Calculated properties

At the rev-vdW-DF2 level, Mo(NH3)Cl2* → Mo(NH3)Cl* + Cl* on the Mo/N-terminated β-Mo2N(001) surface shows a Mo-Cl distance in the transition state (breaking bond) of 3.12 Å, a magnitude of the transition state's imaginary frequency (rigid slab) of 97 cm-1, a net Bader charge on the adsorbate in the transition state of -0.57 e and a zero-point correction to the forward barrier of -0.02 eV. At the rev-vdW-DF2 level, the reaction MoCl5* → MoCl4* + Cl* on Mo(110) precovered with 3.6 CH3 per nm² (1.12 nm² cell) (remark: the saddle has no imaginary mode on a rigid slab; the layer rearranges into a higher form than its reference, and a lower one may exist) shows a Mo-Cl distance in the transition state (breaking bond) of 3.83 Å, a net Bader charge on the adsorbate in the transition state of -1.81 e and a zero-point correction to the forward barrier of -0.01 eV.